Simulation summary

1. TiTa3 in P4/mmm, neutral Ta vacancy (next to 8 Ta), 32-atom cell: DFT-PBEsol average DOS within approximately ±0.4 eV of the Fermi level 1.392 states/eV per atom
2. PtTi2 in I4/mmm, tetragonal, Co dopant on a Pt site, substituted fraction x = 1/9: DFT-PBEsol average DOS within approximately ±0.4 eV of the Fermi level 0.737 states/eV per atom
3. CuYP in P63/mmc, hexagonal, neutral antisite Cu on the P sublattice, cell size N_atoms = 24: DFT-HSE06 average DOS within approximately ±0.4 eV of the Fermi level 0.440 states/eV per atom
4. TaWS3Se in Pm: DFT-r2SCAN average DOS within approximately ±0.4 eV of the Fermi level 0.416 states/eV per atom